Calculations on gaseous Te(OH)(OtBu) (name: (tert-butoxo)(hydroxo)tellurium) with B2GP-PLYP-D3(BJ)//ωB97X-D3(BJ) (remark: not checked against measurements) yield an IP_vert of 8.01 eV, an adiabatic IE of 7.73 eV, an adiabatic EA of 1.07 eV and an anion vertical detachment energy of 2.61 eV. With r2SCAN-D4//ωB97X-D3(BJ), we obtain for gaseous CrCpF (name: (cyclopentadienyl)fluorochromium) (remark: not checked against measurements) an IP_vert of 6.96 eV, an adiabatic IE of 6.75 eV, an E(neutral) − E(anion) with both at the neutral equilibrium geometry of 0.67 eV, an adiabatic EA of 0.98 eV and an anion vertical detachment energy of 1.62 eV. Calculations on gaseous SiCl3(OAc) (name: (acetato)trichlorosilane) with CCSD(T)//ωB97X-D3(BJ) (remark: not checked against measurements) yield an IP_vert of 11.06 eV, an adiabatic IE of 10.40 eV, an adiabatic EA of 0.53 eV and an anion vertical detachment energy of 2.73 eV. Calculations on gaseous MgCp2(NH3) (name: amminebis(cyclopentadienyl)magnesium) with PBE0-D3(BJ)//ωB97X-D3(BJ) (remark: not checked against measurements) yield an IP_vert of 7.18 eV and an adiabatic IE of 6.99 eV. With CCSD(T)//ωB97X-D3(BJ), we obtain for gaseous P(NCO)3 (name: tris(isocyanato)phosphine) (remark: not checked against measurements) an IP_vert of 9.85 eV, an adiabatic IE of 9.11 eV, an adiabatic EA of 0.80 eV and an anion vertical detachment energy of 3.09 eV. With B2GP-PLYP-D3(BJ)//ωB97X-D3(BJ), we obtain for gaseous Co(OAc)3 (name: tris(acetato)cobalt) (remark: not checked against measurements; spin-contaminated) an IP_vert of 9.20 eV and an adiabatic IE of 8.83 eV. Calculations on gaseous LaH(tBu)2 (name: bis(tert-butyl)hydridolanthanum) with B2GP-PLYP-D3(BJ)//ωB97X-D3(BJ) (remark: not checked against measurements) yield an IP_vert of 6.95 eV, an adiabatic IE of 6.09 eV, an E(neutral) − E(anion) with both at the neutral equilibrium geometry of 0.29 eV, an adiabatic electron affinity (AEA) for forming the rearranged anion of 0.55 eV and a vertical detachment energy of the rearranged anion of 0.62 eV. With CCSD(T)//ωB97X-D3(BJ), we obtain for gaseous ScCl2(OSiMe3) (name: dichloro(trimethylsiloxo)scandium) (remark: not checked against measurements) an IP_vert of 10.58 eV, an adiabatic IE of 9.43 eV, an E(neutral) − E(anion) with both at the neutral equilibrium geometry of 1.03 eV, an adiabatic EA of 1.31 eV and an anion vertical detachment energy of 1.64 eV. With r2SCAN-D4//ωB97X-D3(BJ), we obtain for gaseous MnCp(C2H4)(CO)2 (name: dicarbonyl(cyclopentadienyl)(ethylene)manganese) (remark: not checked against measurements) an IP_vert of 7.37 eV and a vertical detachment energy (VDE) of the anion as a loosely bound fragment complex of 1.88 eV. With B2GP-PLYP-D3(BJ)//ωB97X-D3(BJ), we obtain for gaseous YCl2(OSiMe3) (name: dichloro(trimethylsiloxo)yttrium) (remark: not checked against measurements) an IP_vert of 10.17 eV, an adiabatic IE of 9.14 eV, an E(neutral) − E(anion) with both at the neutral equilibrium geometry of 1.05 eV, an adiabatic EA of 1.21 eV and an anion vertical detachment energy of 1.48 eV.